DFT results

At the DFT (r2SCAN) level, a (110)-oriented surface of Pd2RhV2 (#139) (film 7.6 angstroms in thickness) shows a density of states within about 0.2 eV of the Fermi level of 1.059 states/eV per atom.